Simulation summary

We ran r2SCAN on HfRuTe (space group F-43m) and found that its density is 11.02 g/cm³, its energy above competing phases is 65 meV/atom and its cohesive energy is 5.70 eV/atom.
We ran r2SCAN on BaMn3Co8Si3P2 (space group P4/mmm) and found that its volume is 13.1 Å³/atom.
When BaCs2H6Mg (space group #225) is calculated with an estimate of Ce³⁺'s light (r2SCAN+U ΔSCF and a learned potential's force constants), the estimated Stokes shift of Ce³⁺ is 0.17 eV and the estimated width of each of Ce³⁺'s two emission bands at 300 K is 239 meV.
We ran r2SCAN+rVV10 on Mo2O11V2 (space group #1) (spin-paired calculation) and found that its energy of formation is -2.21 eV/atom.
We ran r2SCAN on monoclinic GaInO3 (space group #12) and found that its bulk modulus is 153 GPa.
We ran r2SCAN on MgMnN5W3 (space group #8) and found that its net moment is 0.00 μB/atom.
When Ta3V4Sn3C5 (space group R3m) (compare: mixture) is calculated with LDA against the same mixture relaxed again, the energy in LDA above the mixture of its competing phases is 66 meV per atom.
When As4Ga3Tl (space group #121) is calculated with r2SCAN, the net moment is 0.00 μB/atom.
We ran r2SCAN on BCa2Ni14 (space group #136) and found that its density is 7.27 g/cm³, its energy above competing phases is 7 meV/atom, its cohesive energy is 4.56 eV/atom and its states at Fermi level is 0.82 per eV per atom.
When AlTiZn2 (111) (space group #123) (sites: 2) is calculated with RPA, on RPBE's structures, the adsorption energy of CO in the RPA is -1.27 eV.
We ran r2SCAN (on a learned potential's structures, which DFT didn't relax again where its forces were small, with any size correction from that potential's own relaxations) on NbO3Tl (space group #160) (ion: O, by: vacancy, directions: 3) and found that its migration barrier for O by vacancies in all three directions is 0.33 eV.
We ran r2SCAN+rVV10 on Bi3CsHf12In3 (space group #12) and found that its net moment is 0.00 μB/atom.